First-principles data

The band of the O-H stretch of weakly hydrogen-bonded OH bonded to Si (the lower in wavenumber of 2 such; one mode per cell) at the reacting site before the step O-H* + InMe3 → O-InMe2* + CH4 on SiO2(101) (α-cristobalite, 4.9 single silanols/nm²) (supercell cross-section 1.6 nm²) was studied in r2SCAN+rVV10, where its mean bond length ⟨r⟩ of the stretching bonds equals 0.968 angstrom, its Cartesian harmonic force constant k coupling the two atoms along their bond equals 47.1 eV/Å² and its H···O H-bond distance equals 2.30 angstrom.